Calculated properties

DFT-r2SCAN run on orthorhombic HfTi₂Ta₃N₆ (space group Pmm2), [001] axis strained uniaxially by -1.5% finished: volume = 10.4 A^3/atom